| compound | space group | system | theory | remark | result |
|---|---|---|---|---|---|
| MnGe2F6 | P21/c | - | r2SCAN+U | - | elastic constant (C44) 17.3 GPa; elastic constant (C55) 11.8 GPa; elastic constant (C66) 9.9 GPa; elastic constant (C15) 2.3 GPa; elastic constant (C25) -2.0 GPa; elastic constant (C35) 9.1 GPa |
| Na2Ge2S5 | Cmcm | - | r²SCAN | - | r2SCAN gap without the coupling 3.08 eV |
| Sn2ZnAs3 | Cc | - | r2SCAN+rVV10 | elastically unstable | elastic constant (C46) 13.3 GPa |
| RuMn4Ti5 | P4/mmm | - | r²SCAN | - | log moment slope with log volume 5.53; hydrostatic bulk modulus 88.5 GPa |
| PuCdCl6 | C2/m | - | r2SCAN+rVV10 | - | nearest neighbours (Pu–Cl) 2.58 Å; nearest neighbours (Cd–Cl) 2.61 Å |
| BiAgNa2Br6 | R3 | - | HSE06 | - | calculated least direct gap 3.77 eV; calculated band gap with spin-orbit coupling 2.56 eV; calculated least direct gap with spin-orbit coupling 2.77 eV |
| Y2FeGa | P4/mmm | 57Fe Mössbauer spectrum | r²SCAN | - | isomer shift against α-iron (Fe) 0.00 mm/s; quadrupole splitting (Fe) -1.24 mm/s; field gradient Vzz (Fe) -7.47 ×10²¹ V/m²; field gradient's asymmetry (Fe) 0.00; spin moment in atomic sphere (Fe) 2.73 μB |
| ammonium trifluoroberyllate | P21/c | - | r2SCAN+rVV10 | - | mean Bader charge (N) -1.18 e; mean Bader charge (H) 0.51 e; mean Bader charge (Be) 1.78 e; mean Bader charge (F) -0.88 e |
| L21 PbMnRh2 | - | - | r²SCAN | - | interband ε2 (0.5 eV) 28; interband ε2 (0.75 eV) 24; interband ε2 (1 eV) 17; interband ε2 (1.25 eV) 17; interband ε2 (1.5 eV) 19; interband ε2 (2 eV) 16 |
| InY2Si2 | P4/mbm | - | r²SCAN | - | mean Bader charge (Y) 1.56 e; mean Bader charge (In) -0.40 e; mean Bader charge (Si) -1.36 e |
| ZnAg2 | I4/mmm | - | r²SCAN | - | mean interband ε2 from 800 to 2500 nm 13 |
| YLiSe2 | R-3m | - | r2SCAN shifted to the HSE06 gap | - | refractive index at 589 nm (across c) 2.64; refractive index at 589 nm (along c) 2.51 |